We ran r2SCAN+rVV10 on a regular Al-O bond near the interface of Al2O3 on Ge(001) (0.9 Å into the amorphous Al2O3 from interface 1, the upper (001) face of Ge against Al2O3, total charge 0, reaction: Al-O + HF → Al-F + H-O) (remark: one path at one site in one model; a route with other bond changes is lower; not checked against measurements) and found that its energy of the transition state relative to the neutral site alone and HF in the gas is 0.35 eV.